First-principles data

formula  symmetry  case  method  remark  result
cubic Ba₂CoPtO₆  Fm-3m  -  PBEsol  not the ground state  density of states within about 0.4 eV of the Fermi level 0.621 states/eV per atom; spin polarisation near the Fermi level -66.35 %; largest spin moment on one atom 2.770 μB
tetragonal BaBiS₂F  P4/nmm  -  PBEsol  -  volume 24 Å³ per atom
triclinic Cd₃Zn₄Te₇  P1  In dopant on a Cd site (In_Cd) (site 2 of 3), 1 in 6  r2SCAN  -  lattice constant a 4.446 Å; lattice constant b 7.726 Å; lattice constant c 13.55 Å; mean distance from the doped site to its 4 nearest neighbours 2.948 Å; change in volume per atom 1.341 %
tetragonal ScVAu₄  P4/mmm  (101)-oriented surface, 12.8 Å film  HSE06  -  magnetic moment 0.5 μB per atom
MgZr  -  slab model of the (001) surface, about 10 Å thick ({100} on the underlying cubic axes), with Zn for the outermost Mg  LDA  -  density of states within about 0.2 eV of the Fermi level 1.215 states/eV per atom
orthorhombic Ni₈CuAg₅  Amm2  -  EAM (force field)  -  transverse speed of sound in a polycrystal 1.965 km/s; elastic Debye temperature 275.5 K
tetragonal Ti₃WZn₂  P4/mmm  Ga dopant on a Zn site (Ga_Zn), 1 in 8  HSE06  -  substitution energy -1.0 eV
rhombohedral ordered Sn₀.₅GeSi₁.₅N₄  R3m  Bi dopant on a Ge site (Bi_Ge) (4-fold site), 1 in 4  N12  doubtful  net spin moment of the cell 0.344 μB; largest spin moment on one atom 0.096 μB
α-Ti  P63/mmc  Al substituting for Ti, 1 in 36  optPBE-vdW  -  density of states within about 0.4 eV of the Fermi level 1.299 states/eV per atom
tetragonal Zr₂PdS₄  I4₁/amd  Se dopant on a S site (Se_S), 1 in 16  r2SCAN  -  computed gap between filled and empty levels 0.000 eV
orthorhombic CoPS (cobalt phosphosulfide)  Pca2₁  -  PBEsol  -  volume 13 Å³ per atom
orthorhombic CsNa₂F₃  Immm  (010)-oriented surface, 11.4 Å film  PBEsol  -  computed band gap 5.0 eV